formula & case & functional & remark & log10 of the ratio of the uptake rate on Mo(110) to that on TiO$_{2}$ at 250 °C \\
\hline
clean Mo(110) vs. amorphous TiO$_{2}$ with 4.1 OH/nm² & initial uptake of MoO2Cl2 after the inhibitor butylphosphonic acid (100 Pa; a layer with a one-molecule gap in each cell wherever it stays), precursor pressure of 10 Pa & transition-state theory on optB88-vdW//r2SCAN+rVV10 (no better than guessing on published processes) & r2SCAN+rVV10 missed its lab check on sticking probabilities; first steps on ideal surfaces, not a film's selectivity; one patch of a glass that a learned potential made; this approach missed its lab check on selectivity & -0.9 \\